We ran r²SCAN on the O_{C}–Hᵢ complex in beta-CSi (3C polytype, charge +1, C2v symmetry) and found that its mean H–Si distance over 2 neighbors of the defect H atom in a 90-site cell with one k-point is 1.614 Å, its mean O–Si distance over 2 neighbors of the defect O atom in a 90-site cell with one k-point is 1.702 Å and its net spin magnetic moment is 0 Bohr magnetons.